Computed values

[SOGGA] LiZrNiIn (space group F-43m), neutral Ni vacancy, 32-atom cell, from the pure elements: defect formation energy = 2.7 eV
[GGA-PBEsol] Hf2TiN3(100) surface (space group P2_1/m, #11), 10.8-Å-thick slab: surface energy = 2.9 J/m²
[HSE06] Y2ScRh3 (space group Cmmm): calculated band gap = 0.0 eV
[r²SCAN] TiNbV (space group P4/nmm, #129), neutral point defect Vac_V, cell size N_atoms = 24: mean outward shift of the defect site's first shell of neighbours = -0.044 Å, largest shift of a host atom = 0.144 Å
[LDA] U2RuGa8 (space group P4/mmm, #123), point defect In_Ga (site 2 of 3), doped with 12.5% indium (remark: not the ground state): density of states within about 0.4 eV of the Fermi level = 1.259 states/eV per atom, spin polarisation near the Fermi level = 4.58 %, net spin moment of the cell = 0.270 μB, largest spin moment on one atom = 0.703 μB
[GGA-PBEsol] Mn2Pd5Cu (space group I4/mmm), Ni substituting for Cu, 1 in 4: density of states within about 0.4 eV of the Fermi level = 0.878 states/eV per atom, spin polarisation near the Fermi level = 12.60 %, net spin moment of the cell = 35.52 μB, largest spin moment on one atom = 3.873 μB
[PET-OMat-S (machine-learned potential)] Hf5ZrCo4 (space group P4/mmm, #123): volume = 17 Å³ per atom
[AM05] LaPdAg2In4(10-10) surface (space group R-3m, #166), 4.0-Å-thick slab (remark: doubtful: it includes the strain energy of another functional's geometry): surface energy = 1.0 J/m²
[r²SCAN] Al3Ga5N4P4 (space group P1) (remark: doubtful): mean electron mass = 0.22 electron masses
[LDA] Pd4Ge(100) surface (space group Cmmm, #65), 8.0-Å-thick slab: work function = 5.0 eV
[r²SCAN] C15 NbCr2, point defect As_Cr, 1 of 16 replaced: density of states within about 0.4 eV of the Fermi level = 0.912 states/eV per atom
[PET-OMat-S (machine-learned potential)] CaAg2S2 (space group P-3m1): energy of formation = -0.9 eV per atom
[r²SCAN] MgHgZnS3(010) surface (space group Imm2, #44), 8.0-Å-thick slab: electron affinity = 4.1 eV
[r2SCAN+SOC] HfZrTaSi6 (space group P2, #3), point defect Nb_Ta, 1 of 4 replaced (remark: doubtful: it includes the strain energy of another functional's geometry): substitution energy = -0.2 eV
[HSE06] MnZnTi2O6 (space group R3): calculated widest gap near the Fermi level = 3.198 eV, calculated gap between filled and empty levels = 3.198 eV, largest spin moment on one atom = 4.325 μB
[HSE06] BaInTaO5(010) surface (space group C2/c, #15), 9.7-Å-thick slab: calculated band gap = 2.4 eV